{"compound": "bare W(110)", "system": "surface W atom (bonded to 2 H and 10 W; 0.1 Å above the adsorbate-free surface's top heavy atom) beside intact adsorbed H2, coverage 0.88 per nm²", "method": "PBEsol ΔSCF on r2SCAN+rVV10 geometries", "remark": "its lab check passed, but had no case like this; partly dissociated, with a bond stretched by over 18%; at best metastable, as a reacted form is lower", "W 4f7/2 core-level binding energy relative to E_F (calibrated against one experimental peak) [eV]": 31.02, "W 4f7/2 core-level shift with respect to the substrate line [eV]": -0.38}